epsilon-FeSi, -3% uniaxial strain parallel to [111] | DFT-PBEsol | lowest optical phonon at the zone centre (negative if imaginary) 214.0 cm⁻¹
CaF2 in P42/mnm | DFT-PBE | lowest optical phonon at the zone centre (negative if imaginary) 58.59 cm⁻¹ | mean electronic relative permittivity 2.075 | long-wavelength refractive index (mean over directions) 1.441 | birefringence (extraordinary less ordinary index) 0.035 [lab value: CaF2 (Fm-3m): electronic permittivity = 2.04, size of the birefringence = 0.0025 (evaporated film, from columnar microstructure, optic axis normal to film); CaF2 (fluorite, Fm-3m): refractive index = 1.434 (visible light)]
CaCd2ZnO4 in P3m1 | PET-OMat-S (machine-learned potential) | lowest optical phonon at the zone centre (negative if imaginary) 40.53 cm⁻¹
HgZnTe2 in P3m1, in the CdZnTe2 lattice | DFT-PBEsol | lowest optical phonon at the zone centre (negative if imaginary) 23.56 cm⁻¹
Al2GaAs3 in I-4m2, +3% biaxial strain in the (110) plane | SevenNet-l3i5 (machine-learned potential) | lowest optical phonon at the zone centre (negative if imaginary) 83.98 cm⁻¹
cubic Cs2AgInCl6 | optB88-vdW | lowest optical phonon at the zone centre (negative if imaginary) 29.82 cm⁻¹
rutile GeO2 in P4_2/mnm | WC | lowest optical phonon at the zone centre (negative if imaginary) 102.7 cm⁻¹
NiCu2 in I4/mmm, +1.6% biaxial strain in the (001) plane, other dimensions held | PET-MAD-S 1.6 (machine-learned potential) | lowest optical phonon at the zone centre (negative if imaginary) 149.7 cm⁻¹
CdSnO2 in P4mm | rVV10 | lowest optical phonon at the zone centre (negative if imaginary) 111.8 cm⁻¹
Pb2TeS in R-3m | PET-OMat-S (machine-learned potential) | lowest optical phonon at the zone centre (negative if imaginary) 19.51 cm⁻¹
GaSbO4 in P3_121 | DFT-PBE | lowest optical phonon at the zone centre (negative if imaginary) 26.88 cm⁻¹ | mean electronic relative permittivity 3.451 | long-wavelength refractive index (mean over directions) 1.858 | birefringence (extraordinary less ordinary index) 0.038
In2GaAlO4 in P-3m1 | DFT (LDA) | lowest optical phonon at the zone centre (negative if imaginary) 44.57 cm⁻¹